Simulation summary

formula & space group & system & theory & remark & result \\
\hline
Cs2ZrI6 & Fm-3m & - & r2SCAN+rVV10 & - & energy to give off solid I 1.42 eV per I atom; mass that the first step gives off as I 11.3 % \\
Cs5AuSeI2 & P4/nmm & - & r2SCAN+rVV10 & the crystal is unstable & energy to give off solid I 2.77 eV per I atom \\
PtI₃Cl & Cc & species: I & r2SCAN+rVV10 & - & energy to give off solid I 0.10 eV per I atom; mass that the first step gives off as I 10.4 % \\